compound, symmetry, case, method, conduction band minimum below the vacuum level [eV]
BeSnSb₂(1 0 1) surface, I4̄2d, "top layer half a layer of Sb, then Sn, from the bulk band edges", HSE06, 4.00
CaHfS3, Pnma, "(100) surface, ending in 2 S over Ca, from the bulk band edges", r²SCAN, 4.48